1. Pd6Ag5Ga [Immm]: DFT-r2SCAN average Bader volume per Pd atom 16.5 Å^3, average Bader volume per Ag atom 15.8 Å^3, average Bader volume per Ga atom 11.5 Å^3
2. MgHf3Fe8 [R3m]: DFT-r2SCAN average Bader volume per Mg atom 5.5 Å^3, average Bader volume per Hf atom 14.7 Å^3, average Bader volume per Fe atom 15.2 Å^3
3. Ba2Pd8P [Amm2]: DFT-r2SCAN average Bader volume per Ba atom 23.2 Å^3, average Bader volume per Pd atom 19.0 Å^3, average Bader volume per P atom 15.6 Å^3
4. BaCa2LaRu [P4/mmm]: DFT-r2SCAN average Bader volume per Ba atom 44.0 Å^3, average Bader volume per Ca atom 22.7 Å^3, average Bader volume per La atom 36.5 Å^3, average Bader volume per Ru atom 58.2 Å^3
5. HfF4 (hafnium(IV) fluoride) [P42/m]: DFT-r2SCAN average Bader volume per Hf atom 9.1 Å^3, average Bader volume per F atom 12.4 Å^3
6. zinc-blende CdTe [F-43m]: r²SCAN+rVV10 average Bader volume per Cd atom 24.6 Å^3, average Bader volume per Te atom 44.7 Å^3
7. CsK2ZrCl8 [P2/m]: r²SCAN+rVV10 average Bader volume per Cs atom 37.6 Å^3, average Bader volume per K atom 20.0 Å^3, average Bader volume per Zr atom 11.5 Å^3, average Bader volume per Cl atom 30.9 Å^3
8. NiRh2S4 [Imma]: DFT-r2SCAN average Bader volume per Ni atom 9.6 Å^3, average Bader volume per Rh atom 15.9 Å^3, average Bader volume per S atom 18.0 Å^3
9. AgIn5Te4Se4 [P-42m]: r²SCAN+rVV10 average Bader volume per Ag atom 25.0 Å^3, average Bader volume per In atom 22.7 Å^3, average Bader volume per Te atom 41.1 Å^3, average Bader volume per Se atom 35.0 Å^3
10. MgTiNi2 [P4/mmm]: DFT-r2SCAN average Bader volume per Mg atom 5.8 Å^3, average Bader volume per Ti atom 9.6 Å^3, average Bader volume per Ni atom 19.9 Å^3
11. half-Heusler LiGaSi: DFT-r2SCAN average Bader volume per Li atom 3.4 Å^3, average Bader volume per Ga atom 20.7 Å^3, average Bader volume per Si atom 25.4 Å^3
12. La3Pd4Ag2 [C2/m]: DFT-r2SCAN average Bader volume per La atom 22.7 Å^3, average Bader volume per Pd atom 23.0 Å^3, average Bader volume per Ag atom 22.3 Å^3
13. C13H13N4O7P [P-1]: r²SCAN+rVV10 average Bader volume per C atom 10.7 Å^3, average Bader volume per H atom 5.4 Å^3, average Bader volume per P atom 3.2 Å^3, average Bader volume per O atom 15.6 Å^3, average Bader volume per N atom 10.2 Å^3
14. C17H13ClN2O [P-1]: r²SCAN+rVV10 average Bader volume per C atom 10.6 Å^3, average Bader volume per H atom 6.0 Å^3, average Bader volume per O atom 16.4 Å^3, average Bader volume per N atom 13.6 Å^3, average Bader volume per Cl atom 30.9 Å^3
15. BaNbF6 [R-3m]: DFT-r2SCAN average Bader volume per Ba atom 26.7 Å^3, average Bader volume per Nb atom 10.6 Å^3, average Bader volume per F atom 17.6 Å^3
16. ScRh3Al2 [P4/mmm]: DFT-r2SCAN average Bader volume per Sc atom 9.6 Å^3, average Bader volume per Rh atom 21.6 Å^3, average Bader volume per Al atom 5.7 Å^3
17. HgPuI3 [P-1]: r²SCAN+rVV10 average Bader volume per Hg atom 42.7 Å^3, average Bader volume per Pu atom 22.7 Å^3, average Bader volume per I atom 50.1 Å^3
18. (NO2)SbF6 (nitryl hexafluoroantimonate) [Cmmm]: r²SCAN+rVV10 average Bader volume per Sb atom 8.1 Å^3, average Bader volume per N atom 6.1 Å^3, average Bader volume per O atom 12.8 Å^3, average Bader volume per F atom 14.9 Å^3
19. Sc2RhIr [P4/mmm]: DFT-r2SCAN average Bader volume per Sc atom 9.7 Å^3, average Bader volume per Rh atom 22.5 Å^3, average Bader volume per Ir atom 24.2 Å^3
20. NH4CaCl3 [Pmc21]: DFT-r2SCAN average Bader volume per Ca atom 13.0 Å^3, average Bader volume per N atom 16.6 Å^3, average Bader volume per H atom 3.2 Å^3, average Bader volume per Cl atom 34.8 Å^3
21. W2MoTe2Se2S2 [P3m1]: r²SCAN+rVV10 average Bader volume per W atom 14.7 Å^3, average Bader volume per Mo atom 13.9 Å^3, average Bader volume per Te atom 28.8 Å^3, average Bader volume per Se atom 25.8 Å^3, average Bader volume per S atom 22.4 Å^3
22. ZrMnCo2Ir2Al2 [P-4m2]: DFT-r2SCAN average Bader volume per Zr atom 11.7 Å^3, average Bader volume per Mn atom 10.1 Å^3, average Bader volume per Co atom 13.9 Å^3, average Bader volume per Ir atom 24.9 Å^3, average Bader volume per Al atom 5.9 Å^3
23. Th2CP [R-3m]: DFT-r2SCAN average Bader volume per Th atom 21.8 Å^3, average Bader volume per C atom 18.9 Å^3, average Bader volume per P atom 26.7 Å^3
24. CsPaGeO5 [C2/c]: DFT-r2SCAN average Bader volume per Cs atom 32.8 Å^3, average Bader volume per Pa atom 16.2 Å^3, average Bader volume per Ge atom 8.5 Å^3, average Bader volume per O atom 16.7 Å^3